First-principles data

crystal; space group; system; theory; result
LiO2; Cccm, no. 66; -; HSE06 hybrid DFT; calculated E_gap 2.8 eV
Pd3RhSe4; P2/m, no. 10; double counting: fixed, bands: pbesol, kelvin: 600; PBEsol+DMFT at 600 K with a fixed double counting, paramagnetic; "DMFT gap in the paramagnetic phase 0.0 eV; m*/m_band (DMFT) 1.26; γ_DMFT per f.u. 9.7 mJ/(mol K²); largest screened local moment along one axis from paramagnetic DMFT 0.23 μB; largest instantaneous local magnetic moment along one axis from DMFT 1.25 μB"
CoCr3Te6; P-31m, no. 162; -; r2SCAN meta-GGA; K_0 42 GPa
MoN2; P63/mmc; -; r2SCAN meta-GGA; E_form -0.4 eV/atom